Calculated properties

Compound	Symmetry	Method	Result
Co2Cu	I4/mcm	PBE	magnetization M 1.11 μB per atom
cubic Fe5NiO8	F-43m	SevenNet-l3i5 (machine-learned potential)	arithmetic mean of the Voigt and Reuss shear moduli 31.27 GPa; Hill Young's modulus E_H 84.40 GPa; elastic constant C11 114.4 GPa; elastic constant C12 83.24 GPa; elastic constant C44 49.65 GPa; polycrystalline Poisson's ratio ν (Hill average) 0.350